{"compound": "InGaZnO₄ with an amorphous structure", "system": "In atom (bonded to 5 O; 3.12 Å from the defect) at interstitial H (charge -1; as a hydroxyl; nearest metals Zn at 2.4 Å, Ga at 2.4 Å, Zn at 2.5 Å, In at 2.7 Å and In at 2.8 Å)", "method": "r2SCAN", "remark": "not checked against measurements; a learned potential made the glass; metals trap two of the electrons, and in HSE06 such forms are almost never as stable as charge +1; without the cell's charged background, about 0.2 eV higher per unit of positive charge; with the core hole its sign may differ", "initial-state In 1s core-level binding energy shift relative to the In average in the defect-free film [eV]": -0.26, "initial-state In 1s core-level binding energy shift relative to the same atom in the defect-free structure [eV]": -0.18}
{"compound": "amorphous In-Ga-Zn oxide (In:Ga:Zn = 4:1:1)", "system": "In atom (bonded to 5 O; 2.77 Å from the defect) at an O vacancy (charge +2; the missing O was bonded to 3 In and 1 Zn; nearest metals Zn at 2.1 Å, In at 2.4 Å, In at 2.7 Å, In at 2.8 Å and Ga at 3.2 Å)", "method": "r2SCAN", "remark": "not checked against measurements; a learned potential made the glass; includes a lasting rearrangement of the glass; without the cell's charged background, about 0.2 eV higher per unit of positive charge; with the core hole its sign may differ", "initial-state In 1s core-level binding energy shift relative to the In average in the defect-free film [eV]": 0.41, "initial-state In 1s core-level binding energy shift relative to the same atom in the defect-free structure [eV]": 0.32}